[DFT (LDA)] LaCo₂Ge₂ [I4/mmm]: density of states N(E) averaged over approximately EF ± 0.2 eV = 0.907 states/eV per atom
[DFT-r2SCAN] ordered Ac₂Se₁.₅S₀.₅Te [Cm]: ΔHf = -2.26 eV per atom
[PET-OMAD-S (machine-learned potential)] ReAlSn [P4/nmm]: V/N = 16.5 Å^3/atom
[WC] MoInZn₂ [P4/mmm]: density of states N(E) averaged over approximately EF ± 0.2 eV = 0.610 states/eV per atom
[AM05] Pb₂CdSnSe₄ [R3̄m]: electron effective mass m* = 0.12 m0
[r²SCAN+D3(BJ)] ordered Ge₀.₅Sn₀.₅S₁.₅Te₀.₅ [P3m1], (0001) in-plane biaxial strain of -0.5%: V/N = 22.9 Å^3/atom
[CAM-B3LYP] Cd5ZnSe4Te2 [Cm]: V/N = 30.1 Å^3/atom
[r²SCAN+D3(BJ)-ATM] Ga3GeCN3 [Pm], at 1.5 GPa: static dielectric constant = 10.1
[DFT-r2SCAN] InPS₃Se [P1], -3% strain applied along the [001] axis: lowest zone-centre optic mode frequency (negative when imaginary) = 65.99 cm^-1, average electronic part of the relative permittivity = 5.463, orientationally averaged refractive index in the long-wavelength limit = 2.337
[DFT-HSE06] Co₇Au [Fm3̄m]: density of states N(E) averaged over approximately EF ± 0.2 eV = 0.270 states/eV per atom, spin polarization ratio near the Fermi energy = -16.81 %, max. atomic spin moment ms = 2.150 μ_B
[DFT-PBEsol] ordered Al₀.₄In₀.₄Ga₀.₂N [R3̄m]: V/N = 10.2 Å^3/atom
[DFT-r2SCAN] Pb4MgS5 [R-3m]: electron effective mass m* = 0.28 m0